W₂Mo₂SSe₇ [Cm], biaxial ε_∥ = +0.75%, (100) plane; CHGNet 0.3.0+D3(BJ) (machine-learned potential); cell volume per atom 20 Å³/atom
Li₂NF [P6̄m2], at 5 GPa; DFT-PBEsol; cell volume per atom 8 Å³/atom
HfZrO₄ [P2₁/c], biaxial ε_∥ = -1.5%, (001) plane; DFT-PBEsol; cell length a 5.728 angstrom; length of lattice vector b 4.766 angstrom; cell parameter along the c axis 5.869 angstrom; calculated density 7.468 g/cm³; average nearest-neighbor distance 2.069 angstrom; shortest center-to-vertex distance in the Zr coordination polyhedron 2.073 angstrom
HfSi₅N₈ [Pm], biaxial ε_∥ = +2.4%, (001) plane; HSE06@PBE; calculated direct gap E_g,dir 4.521 eV